NdKGeS4 (P2_1) by r²SCAN and r²SCAN+rVV10 (remark: signs depend on the cell's orientation) => purely electronic Pockels coefficient r22 -1.35 pm/V, purely electronic Pockels coefficient r32 0.60 pm/V, purely electronic Pockels coefficient r12 0.38 pm/V, purely electronic Pockels coefficient r52 -0.06 pm/V, purely electronic Pockels coefficient r43 0.48 pm/V, purely electronic Pockels coefficient r61 0.40 pm/V
BiAgY4S8 (R3m) by r²SCAN and r²SCAN+rVV10 (remark: signs depend on the cell's orientation) => purely electronic Pockels coefficient r33 -0.34 pm/V, purely electronic Pockels coefficient r13 0.42 pm/V, purely electronic Pockels coefficient r51 0.40 pm/V, purely electronic Pockels coefficient r22 -1.06 pm/V